DFT results

1. GaBSb2 (P3m1): PET-OMAD-S (machine-learned potential) bulk modulus B 68 GPa